Ba3Na3AsSb2 (space group P-62m, hexagonal) by DFT (r2SCAN) → formation energy per atom -1.1 eV per atom
hafnium tantalum tungsten carbide (HfTa2WC4) (space group P2/m, monoclinic) by MACE-MPA-0 (machine-learned potential) → formation energy per atom -0.6 eV per atom
Ti3PdAl2 intermetallic (space group Cmmm, orthorhombic) by DFT (PBEsol) → formation energy per atom -0.5 eV per atom
ordered Cd2Zr0.5Ti0.5O4 (space group P222_1, orthorhombic) by vdW-DF-cx (remark: doubtful: it includes the strain energy of another functional's geometry) → formation energy per atom -2.3 eV per atom
TlSe-type In0.5Ga0.5Se by hybrid DFT (HSE06) (remark: doubtful: it includes the strain energy of another functional's geometry) → formation energy per atom -0.6 eV per atom
magnesium beryllium selenide (MgBeSe2) (space group Cm, monoclinic) by PET-MAD-S 1.6+D3(BJ) (machine-learned potential) → formation energy per atom -1.1 eV per atom
Ta4Ir intermetallic (space group I4/m, tetragonal) by PET-MAD-S 1.6 (machine-learned potential) → formation energy per atom -0.3 eV per atom
lithium silver aluminum sulfide (LiAgAl2S4) (space group I-4, tetragonal) by PET-OMAD-S+D3(BJ) (machine-learned potential) → formation energy per atom -1.1 eV per atom